DFT results

tetragonal BTO, Ru_Ba center
functional: DFT-r2SCAN
remark: the perfect host is probably unstable at 0 K
Bader charge of the Ru atom in charge state +6: 2.14 e
Bader charge of the Ru atom in charge state +4: 2.12 e
Bader charge of the Ru atom in charge state +2: 1.78 e
Bader charge of the Ru atom in charge state +1: 1.46 e
Bader charge of the Ru atom in charge state 0: 1.14 e
Bader charge of the Ru atom in charge state -1: 0.81 e

amorphous Al2O3 surface bearing 7.2 OH groups per nm², dicarbonyl(methylcyclopentadienyl)(nitrosyl)molybdenum adsorbed on a full inhibitor layer of acetic acid (bound by AcOH + OH* → C2H3O2* + H2O; 5.4 per nm²), 1.11 nm² supercell, gas pressure 10 Pa
functional: transition-state theory on rev-vdW-DF2//r2SCAN+rVV10
remark: not checked against measurements; one patch of a glass that a learned potential made; the reference layer relaxed to a lower form; the slab has a lower form; with estimated vibrations
log10 of the equilibrium fractional coverage of the molecular (non-dissociated) precursor state at 250 °C, ignoring its reactions: -9.8

InGaZnO4 in the amorphous state, O atom (bonded to 1 In, 1 Ga and 1 Zn; 2.82 Å from the defect) at an O vacancy (charge 0; the missing O was bonded to 2 In and 1 Ga; nearest metals In at 1.4 Å, Ga at 1.7 Å, In at 2.2 Å, Ga at 3.7 Å and Ga at 3.7 Å)
functional: LAK on r2SCAN geometries
remark: such values missed their lab check; a learned potential made the glass
¹⁷O quadrupole coupling constant (C_Q): 4.84 MHz

amorphous In-Ga-Zn-O (In:Ga:Zn = 1:1:2), O atom (of a hydroxyl; neighbours Ga at 1.91 Å (which has 4 O), Zn at 2.00 Å (4 O); H at 0.968 Å; 0.97 Å from the defect) at interstitial H (charge +1; as a hydroxyl; nearest metals Ga at 2.4 Å, Zn at 2.5 Å, Ga at 3.2 Å, In at 3.3 Å and In at 3.6 Å)
functional: DFT-r2SCAN
remark: not checked against measurements; a learned potential made the glass; without the cell's charged background, about 0.2 eV higher per unit of positive charge; with the core hole its sign may differ
ΔE_B(O 1s, initial state) with respect to the pristine-film O average: 1.44 eV
O 1s binding energy shift in the initial-state approximation, relative to the same atom without the defect: 1.82 eV

YPd2Si (Pnma), r2SCAN structure, axes c < b < a
functional: r2SCAN with spin–orbit coupling
ballistic conductance per unit area across the (111) plane: 0.236 ×10¹⁵ S/m²

polar orthorhombic (Pca21) Hf0.5Zr0.5O2 with Y on 6.25% of the cation sites and Ta on 6.25% of the cation sites, (001) film at +2% biaxial strain, one quasi-random Hf14Zr14Y2Ta2O64 cell
functional: DFT-r2SCAN
remark: not checked against measurements
calculated electronic band gap (counting any defect levels): 4.23 eV

2×1-reconstructed Si(001), otherwise H-terminated, reaction AsH3(g) → AsH2* + H* (dissociative adsorption) at neighbouring atoms of two dimers in one row (bare Si and bare Si), in-plane supercell area 2.36 nm²
functional: HSE06-D3(BJ)//r2SCAN+rVV10
remark: not checked against measurements
adsorption energy before reaction, E(adsorbed) − E(separated): -0.89 eV
E(product) − E(separated reactants): -2.85 eV

CH3C(C)CH adsorbed on Al-terminated γ-TiAl(110)
functional: rev-vdW-DF2
smallest bond length between C of the adsorbate and Al of the surface: 2.04 Å
smallest bond length between C of the adsorbate and Ti of the surface: 2.13 Å
longest C–C bond in the adsorbed species: 1.51 Å
adsorbate C–H bond length: 1.10 Å